{"compound": "Au(001)/polar orthorhombic hafnia-type HfO2(110) interface", "method": "r²SCAN+rVV10", "interfacial separation [Å]": 2.30}
{"compound": "orthorhombic SrZrO3(010) deposited on WN(10-10)", "method": "r²SCAN+rVV10", "remark": "it rests on a soft mode; an idealized interface; this method failed its lab check", "reciprocal of the relaxed-ion interface capacitance per unit area [m²/F]": 1.5, "relaxed-ion interfacial contribution to the equivalent oxide thickness [Å]": 0.5}
{"compound": "Bi4Se3(0001) deposited on Sr3GaN3(0001)", "method": "r²SCAN+rVV10", "d_min (film–substrate) [Å]": 2.81, "interfacial dipole energy [eV]": 1.74}
{"compound": "largely disordered ReTl/a-ZrO2, with 2 interfacial O atoms per nm²", "method": "r²SCAN with HSE06 band edges", "remark": "a learned potential made the glass; doubtful", "p-type barrier height [eV]": 3.431}
{"compound": "Se in place of Ge or Si at the interface of Ti5Si3(0001) on Si0.5Ge0.5(111)", "system": "1.88×10¹⁴ per cm²", "method": "hybrid DFT (HSE06)", "remark": "another sort of site lies lower; the contact is strongly strained; a lone dopant may differ; an idealized interface; the same calculation in r2SCAN failed its lab check", "energy at the Ge site in bulk Si0.5Ge0.5 relative to the main interface site [eV]": 2.52, "E(Ge site, Si0.5Ge0.5 atomic layer 3) − E(main interface site) [eV]": 1.19, "E_rel (Si site, Ti5Si3 atomic layer 2, main interface site = 0) [eV]": 0.00, "energy at the Si site in bulk Ti5Si3 relative to the main interface site [eV]": 0.71}
{"compound": "CrN(100) with an Al4C3(0001) overlayer", "method": "r²SCAN+rVV10 with HSE06 band edges", "valence band offset of the film with respect to the substrate [eV]": -0.33, "conduction band offset of the film with respect to the substrate [eV]": 0.20}
{"compound": "Pd(111) on MgTiO3(10−14) (ilmenite structure)", "method": "r²SCAN+rVV10", "interfacial separation [Å]": 1.74}
{"compound": "ZrW2(100)/tetragonal HfO2(100) Schottky contact", "method": "r²SCAN+rVV10 with HSE06 band edges", "remark": "this method failed a lab check: a barrier's change between two metals on one substrate", "n-type barrier height [eV]": 1.98, "p-type barrier height [eV]": 4.32}
{"compound": "Al in place of Si at the interface of NiSi2(110) on Si(110)", "system": "1.59×10¹⁴ per cm²", "method": "hybrid DFT (HSE06)", "remark": "an idealized interface; the same calculation in r2SCAN failed its lab check", "change in n-type Schottky barrier height (doped − undoped) [eV]": -0.04}
{"compound": "YPd3(100)/Ca4Al6O13(100) Schottky contact", "method": "r²SCAN+rVV10 with HSE06 band edges", "remark": "this method failed a lab check: a barrier's change between two metals on one substrate", "n-type barrier height [eV]": 0.92, "p-type barrier height [eV]": 4.67}
{"compound": "KNdTe2(10-11) with a tetragonal GeO2(100) overlayer", "method": "r²SCAN+rVV10 with HSE06 band edges", "remark": "4f levels left out", "valence band offset of the film with respect to the substrate [eV]": -3.42, "conduction band offset of the film with respect to the substrate [eV]": -1.26}
{"compound": "Ag(111)/4H-type SiC(11−20) interface", "method": "r²SCAN+rVV10", "remark": "this method failed its lab check", "interfacial work of separation [J/m^2]": 1.79, "min(W_sep, 2γ_metal) [J/m^2]": 1.79, "equilibrium contact angle [°]": 64, "experiment": "Ag on SiC: work of adhesion 0.31 J/m² (ceramic, 1283 K, liquid metal with 4.8 at% Si, reaction-bonded SiC, sessile drop contact angle)"}
{"compound": "LuB2/Ge(100) interface", "method": "r²SCAN with HSE06 band edges", "remark": "this method failed its lab check", "n-type barrier height [eV]": 0.33, "p-type barrier height [eV]": 0.32}
{"compound": "Pb(111)/NaCl(001) interface", "method": "r²SCAN+rVV10 with HSE06 band edges", "n-type barrier height [eV]": 2.73}
{"compound": "crystalline ScTiN2 on amorphous ZrO2 with 2 O/nm² between them", "method": "r²SCAN with HSE06 band edges", "remark": "a learned potential made the glass; doubtful", "p-type barrier height [eV]": 3.836}
{"compound": "YZn(111) deposited on TiSi2(010) (Fddd)", "method": "r²SCAN+rVV10", "interfacial work of separation [J/m^2]": 3.42, "d_min (film–substrate) [Å]": 2.83, "ΔΦ (film relative to the substrate) [eV]": -2.18}
{"compound": "P-3m1 Mg(OH)2(0001) on Im-3m Fe(110)", "method": "r²SCAN+rVV10", "remark": "an idealized interface; this method failed its lab check", "reciprocal of the relaxed-ion interface capacitance per unit area [m²/F]": -1.4, "relaxed-ion interfacial contribution to the equivalent oxide thickness [Å]": -0.5}
{"compound": "hexagonal NbN(10-10) deposited on FeSi(100)", "method": "r²SCAN+rVV10", "d_min (film–substrate) [Å]": 1.81, "interfacial dipole energy [eV]": 0.90}
{"compound": "In(101) on YF3(010) (β-YF3 structure)", "method": "r²SCAN+rVV10", "interfacial separation [Å]": 2.95}
{"compound": "RhTe2/1L-α-In2Se3 (octahedral In down) contact", "method": "r²SCAN+rVV10 with HSE06 band edges", "remark": "this method failed a lab check: a barrier's change between two contacts, against spectra", "n-type barrier height [eV]": -0.101, "p-type barrier height [eV]": 1.639}
{"compound": "Mo3Te4(01-12) deposited on Ag3PSe4(110)", "method": "r²SCAN+rVV10", "d_min (film–substrate) [Å]": 2.66, "interfacial dipole energy [eV]": -0.11}
{"compound": "F-43m TaRuSb(110) on Fd-3m La2Zr2O7(110)", "method": "r²SCAN+rVV10 with HSE06 band edges", "valence band offset of the film with respect to the substrate [eV]": 3.37, "conduction band offset of the film with respect to the substrate [eV]": -0.93}
{"compound": "InGaN2(010) [wurtzite (10-10)] with a hexagonal GaN(11-20) overlayer", "method": "r²SCAN+rVV10 with HSE06 band edges", "valence band offset of the film with respect to the substrate [eV]": -0.26, "conduction band offset of the film with respect to the substrate [eV]": 1.35}
{"compound": "Sr0.5Ca0.5ZrO3/BaTiO3 heterostructure, coherently strained to (001)-oriented PrScO3", "method": "a dielectric-dependent hybrid + spin-orbit coupling", "remark": "this method failed a lab check: barrier for electrons", "conduction band offset of the second layer with respect to the first layer [eV]": -2.013}
{"compound": "Ni3N(0001)/Bi2Se3(0001) Schottky contact", "method": "r²SCAN+rVV10 with HSE06 band edges", "remark": "this method failed a lab check: a barrier's change between two metals on one substrate", "p-type barrier height [eV]": 0.89}
{"compound": "Pd/GaAs(110) interface", "method": "r²SCAN with HSE06 band edges", "remark": "this method failed a lab check: a barrier's change between two contacts on one III–V crystal; this method failed a lab check: a barrier's change between two nitrides or other such compounds on Si or Ge", "n-type barrier height [eV]": 0.71, "p-type barrier height [eV]": 0.52, "experiment": "Pd on GaAs: Schottky barrier for electrons 0.88 eV (single crystal, (110) face, n-type, clean surface, C/V), Schottky barrier for holes 0.485 eV (p-type, I-V)"}
{"compound": "SrHfO3(010) deposited on PbS(100)", "method": "r²SCAN+rVV10", "interfacial work of separation [J/m^2]": 1.37, "d_min (film–substrate) [Å]": 2.64, "interfacial dipole energy [eV]": -0.31}
{"compound": "Nb4N5 on diamond(111)", "method": "DFT (r2SCAN)", "γ_int [J/m^2]": 4.24}
{"compound": "Ca/Si(100) interface", "method": "r²SCAN with HSE06 band edges", "n-type barrier height [eV]": 0.09, "p-type barrier height [eV]": 1.02, "experiment": "Ca on Si: Schottky barrier for electrons 0.4 eV (300 K, n-type)"}
{"compound": "Os(0001) on B-ended NbB2(0001) (aluminium diboride structure)", "method": "r²SCAN+rVV10", "interfacial work of separation [J/m^2]": 4.75, "min(W_sep, 2γ_metal) [J/m^2]": 4.75, "equilibrium contact angle [°]": 72, "interfacial separation [Å]": 1.92}
{"compound": "Ge/AlGaAs (Al content 6.25%) heterostructure, coherently strained to (110)-oriented Zn0.625Mg0.375Se", "method": "HSE06 + spin-orbit coupling", "valence band offset of the first layer with respect to the second layer [eV]": 0.630, "calculated Eg(first layer) [eV]": 0.361, "calculated Eg(second layer) [eV]": 1.040}
{"compound": "Si(111) with a trigonal La2O3(0001) overlayer", "method": "r²SCAN+rVV10 with HSE06 band edges", "valence band offset of the film with respect to the substrate [eV]": -3.38, "conduction band offset of the film with respect to the substrate [eV]": 0.78, "experiment": "the interface of Si with La2O3: valence band offset 3 eV (in size, film, XPS), conduction band offset 2.3 eV (La2O3's edge is the higher, film, XPS)"}